Calculated properties

crystal; symmetry; system; functional; volume [Å³/atom]
TlKRb2I4; P2/m; -2.4% uniaxial strain along [100]; PBEsol; 44.8
CaSrN4; C2; -1% uniaxial strain along [010]; r2SCAN; 14.0